Simulation summary

Task: estimate the HSE result for Ga2Te3 (C2/m).
Answer: calculated energy band gap 0.69 eV
In experiments on Ga2Te3 (sphalerite type, F-43m), the band gap is 1.1 eV.

Q: What does HSE give for Ag₄CuF₆ (P4/mnc)?
A: The calculated energy band gap is 2.43 eV.